First-principles data

antiperovskite Fe3AgN; DFT (r2SCAN); net magnetic moment μ: 1.62 μB per atom
ordered K0.5Na0.5PuBr4 [P2/m]; r2SCAN+rVV10; net magnetic moment μ: 0.00 μB per atom